First-principles data

According to r2SCAN, NASICON-type RbZr2(AsO4)3 has a theoretical density of 3.83 g/cm³, an E_compound − E_competing phases of -40 meV per atom and an atomisation energy per atom of 5.33 eV per atom.

At the r2SCAN level, VBO4 (No. 82) shows a theoretical density of 2.48 g/cm³, an E_compound − E_competing phases of 15 meV per atom and an atomisation energy per atom of 6.19 eV per atom.

At the r2SCAN level, ordered Mn2Ga0.5Al0.5 (No. 2) shows a theoretical density of 6.09 g/cm³, an E_compound − E_competing phases of 33 meV per atom, an atomisation energy per atom of 3.41 eV per atom and a density of states at the Fermi energy of 0.61 per eV per atom.

According to r2SCAN, intermetallic LiPt3 (No. 221) has a theoretical density of 17.23 g/cm³, an E_compound − E_competing phases of 15 meV per atom, an atomisation energy per atom of 5.09 eV per atom and a density of states at the Fermi energy of 0.53 per eV per atom.

According to r2SCAN+rVV10, ZnMnTe2 (R3m) has a theoretical density of 5.29 g/cm³, an E_compound − E_competing phases of 26 meV per atom and an atomisation energy per atom of 3.06 eV per atom.

According to r2SCAN, HgPb26 (Fm-3m) has a theoretical density of 11.11 g/cm³, an E_compound − E_competing phases of 0 meV per atom, an atomisation energy per atom of 2.73 eV per atom and a density of states at the Fermi energy of 0.42 per eV per atom.

At the r2SCAN+rVV10 level, ordered Cd0.2Zn0.8Se (No. 119) shows a theoretical density of 5.41 g/cm³, an E_compound − E_competing phases of 8 meV per atom and an atomisation energy per atom of 2.94 eV per atom.

According to r2SCAN, NaTl-type LiCd has a theoretical density of 5.34 g/cm³, an E_compound − E_competing phases of -16 meV per atom, an atomisation energy per atom of 1.59 eV per atom and a density of states at the Fermi energy of 0.31 per eV per atom.

At the r2SCAN level, intermetallic Nd2Fe4Rh13 (No. 160) shows a theoretical density of 10.43 g/cm³, an E_compound − E_competing phases of 85 meV per atom and a density of states at the Fermi energy of 1.09 per eV per atom.

According to r2SCAN, ThCr2Si2-type SrCo2Si2 (No. 139) has a theoretical density of 5.25 g/cm³, an E_compound − E_competing phases of -10 meV per atom, an atomisation energy per atom of 4.56 eV per atom and a density of states at the Fermi energy of 0.31 per eV per atom.

According to r2SCAN+rVV10, the indium gallium telluride InGa2Te3 (No. 12) has a theoretical density of 5.44 g/cm³, an E_compound − E_competing phases of 17 meV per atom and an atomisation energy per atom of 3.09 eV per atom.

According to r2SCAN, the sodium bismuth oxide NaBiO2 (No. 15) has a theoretical density of 7.07 g/cm³, an E_compound − E_competing phases of -19 meV per atom and an atomisation energy per atom of 3.74 eV per atom.

At the r2SCAN level, Zr2BN (No. 166) (ISPIN = 1) shows a theoretical density of 6.46 g/cm³, an atomisation energy per atom of 6.88 eV per atom and a density of states at the Fermi energy of 0.184 per eV per atom.

According to r2SCAN, La36Mo5O66(SO6) (No. 2) has a theoretical density of 6.11 g/cm³, an E_compound − E_competing phases of 50 meV per atom and an atomisation energy per atom of 6.69 eV per atom.

At the r2SCAN level, Ag8Mg3Ga4WF28 (No. 6) shows a theoretical density of 5.60 g/cm³, an E_compound − E_competing phases of 131 meV per atom and an atomisation energy per atom of 4.04 eV per atom.

According to r2SCAN, MgAl2SiN4 (No. 121) has a theoretical density of 3.22 g/cm³, an E_compound − E_competing phases of 42 meV per atom and an atomisation energy per atom of 5.55 eV per atom.

At the r2SCAN level, Sc6CuAl3 (P21/m) shows a theoretical density of 3.44 g/cm³, an E_compound − E_competing phases of 51 meV per atom, an atomisation energy per atom of 4.22 eV per atom and a density of states at the Fermi energy of 0.74 per eV per atom.

At the r2SCAN level, the silver sulfide Ag2S (No. 63) shows a theoretical density of 6.73 g/cm³, an E_compound − E_competing phases of -46 meV per atom and an atomisation energy per atom of 3.02 eV per atom. As measured, Ag2S (P21/c) has a cohesive energy of 3.03 eV per atom (heats of formation). As measured, Ag2S (acanthite, P21/c) has a density of 7.2 g/cm³ (printed as specific gravity).

According to r2SCAN, intermetallic La3MgCu3 (No. 63) has a theoretical density of 6.20 g/cm³, an E_compound − E_competing phases of 36 meV per atom, an atomisation energy per atom of 3.73 eV per atom and a density of states at the Fermi energy of 0.77 per eV per atom.

According to LDA, the tantalum molybdenum carbide TaMoC (No. 12) has a theoretical density of 12.58 g/cm³, an E_compound − E_competing phases of 50 meV per atom and a density of states at the Fermi energy of 0.38 per eV per atom.

At the r2SCAN level, ordered Ge0.1875Si0.8125 (No. 1) shows a theoretical density of 2.94 g/cm³, an E_compound − E_competing phases of 5 meV per atom and an atomisation energy per atom of 4.52 eV per atom.

According to r2SCAN, rhombohedral KNbO3 has a theoretical density of 4.60 g/cm³, an E_compound − E_competing phases of -65 meV per atom and an atomisation energy per atom of 5.92 eV per atom. In experiments on KNbO3 (orthorhombic, Amm2), the density is 4.617 g/cm³.

At the r2SCAN+rVV10 level, the thallium hafnium oxide Tl2HfO3 (No. 11) shows a theoretical density of 9.98 g/cm³, an E_compound − E_competing phases of 61 meV per atom and an atomisation energy per atom of 5.53 eV per atom.

At the r2SCAN level, intermetallic Ta2Ni7 (No. 12) shows a theoretical density of 12.08 g/cm³, an E_compound − E_competing phases of 17 meV per atom, an atomisation energy per atom of 5.67 eV per atom and a density of states at the Fermi energy of 0.61 per eV per atom.